optB86b-vdW predicts that Sc2Lu2S3O4 (Amm2, orthorhombic) (remark: doubtful: it includes the strain energy of another functional's geometry) has a formation energy referenced to the Amm2 phases of Lu4S3O4 and Sc4S3O4 of -1.032 meV atom⁻¹.